CrF3 (R-3c, no. 167) by DFT (PBE) → calculated largest Eg near the Fermi energy 1.002 eV, calculated E_gap (HOMO-LUMO) 1.002 eV
VW3 (Cmmm, no. 65), (010) facet, 6.7 Å slab by DFT-LDA → density of states within about 0.2 eV of the Fermi energy 1.029 states/eV per atom
Mn6FeCu (Pm-3, no. 200), neutral Fe on the Cu site (FeCu), 32 atoms per supercell by DFT (PBE) → density of states within about 0.4 eV of the Fermi energy 1.551 states/eV per atom, spin polarisation near the Fermi level -3.98 %, net spin magnetisation per cell 2.702 μB, largest on-site spin moment 1.516 μB
hcp Pd (P6_3/mmc, no. 194), (0001) facet, 9.1 Å slab by DFT (PBEsol) → vacuum work function 5.39 eV [experimental value: Pd (Fm-3m): work function 4.98 eV (average value)]
GaSe, neutral Ga vacancy in a sheet, under +2% of biaxial strain in its plane, 36-atom cell by HSE06 hybrid DFT → E_vac − E_VBM 5.97 eV
In (Im-3m), (110) surface, 13.4 Å film by DFT-LDA (remark: doubtful) → density of states within about 0.2 eV of the Fermi energy 0.535 states/eV per atom
VCoCu (I4mm), (100) surface, 4.5 Å film by DFT (PBE) → vacuum work function 4.05 eV
ordered Ga0.8Al0.2P (R3m, no. 160) by DFT (PBEsol) (remark: doubtful: it includes the strain energy of another functional's geometry) → E_f -0.46 eV atom⁻¹
Ti4PdPt3Sn2Si2 (Cmm2, no. 35) by rVV10 → calculated energy band gap 0.77 eV
MnZnF2Cl2 (Cmmm, no. 65), (100) facet, 10.2 Å slab by DFT (PBEsol) → average nearest-neighbor distance 2.139 Å, z_max − z_min of the slab's atomic positions 9.048 Å, shortest interatomic distance 1.971 Å
PbGeSTe (R3m), As substituting for Te, 25% As by r2SCAN meta-GGA → lattice constant a 4.093 Å, c-axis length 22.47 Å, mean distance between the dopant and its 3 nearest neighbours 2.559 Å, relative variation of the volume per atom -2.400 %
PbTi3 (P6_3/mmc, no. 194), (0001) facet, 9.4 Å slab by DFT (PBE) (remark: doubtful: it includes the strain energy of another functional's geometry) → surface formation energy 1.30 J/m²
orthorhombic NiGe, (010) facet, 5.2 Å slab by DFT-LDA (remark: doubtful: it includes the strain energy of another functional's geometry) → surface formation energy 1.82 J/m²
IrCuAl4 (I422, no. 97) by DFT (PBE) → E_f -0.43 eV atom⁻¹
PbSnSeTe (R3m, no. 160), Bi replacing Sn (BiSn), sublattice concentration 1/7 by DFT (PBE) (remark: doubtful: the cells may differ in a second way, such as a distortion that only some of them made, so their differences needn't come from the stated change) → substitution energy 0.44 eV
SiGe (P1), neutral H interstitial, 36-atom cell, Ge-rich by DFT (PBEsol) (remark: doubtful) → energy of formation 0.98 eV